Calculated properties

DFT (LDA) run on rhombohedral Ge2SiC(11-20) in R3m, 5.3 Å film (remark: doubtful) finished: N(E) within ~0.2 eV of EF = 0.148 states/eV per atom
AM05 run on tistarite (Ti2O3), (0001) surface plane, 7.0 Å film finished: E_vac − EF = 2.56 eV; vs experiment: Ti2O3 (R-3c): work function 3.9 eV (single crystal, (10-12) face, UHV cleaved)
DFT-PBEsol run on tetragonal AuAg9In2 in P4/mmm, Pb incorporated on the In sublattice, 1 in 4 (remark: doubtful) finished: substitutional energy = 0.77 eV
PET-OMAD-S (machine-learned potential) run on V3TaNb2C6 in P-6 finished: c44 = 104.3 GPa, highest Γ-point phonon frequency of the simulation cell = 747.8 cm⁻¹, enthalpy of mixing ΔH_mix from the P-6 end members VTaC2 and VNbC2 = 1.394 meV per atom
DFT-PBE run on monoclinic NbAs2(100) in C2/m, 16.4 Å film finished: γ_surf = 1.43 J m⁻²
DFT-PBEsol run on tetragonal ordered Hf0.75Zr0.25O2 in P-4m2, neutral Zr self-interstitial, 48-atom cell finished: theoretical max. energy gap near EF = 2.312 eV, theoretical ε(lowest unoccupied) − ε(highest occupied) = 1.077 eV
DFT-PBEsol run on dhcp Co(0001) in P63/mmc, 13.9 Å film finished: mean NN distance = 2.405 Å, film thickness (nucleus to nucleus) = 11.83 Å, closest atom–atom distance = 2.387 Å
PW91 run on AlN(10-10), 13.5 Å film finished: electron affinity = 3.04 eV; vs experiment: AlN (wurtzite, P63mc): electron affinity 1.9 eV (298 K)
DFT (LDA) run on Janus PtSSe (remark: doubtful: it includes the strain energy of another functional's geometry) finished: heat of formation = -0.47 eV per atom
PBE+D3(BJ) run on TlGaSSe, two-dimensional structure (remark: doubtful) finished: E_vac − E_VBM = 5.24 eV
DFT-PBEsol run on zinc-blende ZnO, neutral O self-interstitial, 32-atom cell finished: theoretical max. energy gap near EF = 0.484 eV, theoretical ε(lowest unoccupied) − ε(highest occupied) = 0.484 eV; vs experiment: undoped ZnO (zinc blende, F-43m): band gap 3.27 eV
SevenNet-0+D3(BJ) (machine-learned potential) run on tetragonal ordered Ga0.5Al0.5P in P-4m2, neutral missing Ga atom, 32-atom cell, from the pure elements finished: defect formation energy = 2.88 eV
DFT-r2SCAN run on Y2Sc3InAl2N8 in Pm (remark: doubtful: it includes the strain energy of another functional's geometry) finished: enthalpy of mixing ΔH_mix from the R3m end members YSc2AlN4 and YIn2AlN4 = 11.01 meV per atom
DFT-PBEsol run on Cr, slab cut parallel to the (001) plane, about 10 Å thick, with Fe for the outermost Cr (remark: doubtful) finished: magnetization M = 0.50 μB/atom
DFT-r2SCAN run on cubic NiCu2Al(110) in F-43m, 4.0 Å film finished: γ_surf = 1.74 J m⁻²
DFT-r2SCAN run on monoclinic ScIn2Al3Mg3O12 in Cm (remark: doubtful) finished: directional harmonic mean hole mass ⟨1/mh*⟩⁻¹ = 2.363 m_e
RPBE run on rhombohedral ordered RuGe0.25Si0.75 in R3, neutral Ru-on-Ge antisite defect, 32-atom cell, from the pure elements (remark: doubtful: it includes the strain energy of another functional's geometry) finished: defect formation energy = 1.94 eV
AM05 run on In3GaAs4 in R3m, Si substituting for Ga, 1 in 4 (remark: doubtful: it includes the strain energy of another functional's geometry) finished: substitutional energy = 1.15 eV
SevenNet-0 (machine-learned potential) run on rhombohedral ZnGeN2(11-20) in R3m, 4.8 Å film finished: γ_surf = 1.12 J m⁻²
TPSS run on rock-salt PbTe in Fm-3m, (001) surface, 6.4 Å film (remark: doubtful: the k-points may have missed a band edge, or a crossing of bands) finished: theoretical band gap = 1.31 eV; vs experiment: bulk PbTe (cubic, Fm-3m): band gap 0.31 eV (298 K)
DFT-r2SCAN run on monoclinic ordered TiSi0.5Ge0.5 in C2/m, neutral missing Ge atom, under +2.4% of biaxial strain in the (001) plane (on the ordered crystal's own axes), 36-atom cell, from the pure elements finished: defect formation energy = 0.99 eV
DFT-r2SCAN run on monoclinic ordered In0.4Ga0.6As(010) in Cm, 4.1 Å film finished: γ_surf = 0.50 J m⁻²
PET-OMAD-S+D3(BJ) (machine-learned potential) run on rhombohedral ZnBi2Se4 in R-3m finished: heat of formation = -0.39 eV per atom
DFT-PBE run on hexagonal NbMoS2Se2 in P-6m2, neutral Se-on-Mo antisite defect, 24-atom cell, from the pure elements (remark: doubtful: it includes the strain energy of another functional's geometry) finished: defect formation energy = 5.09 eV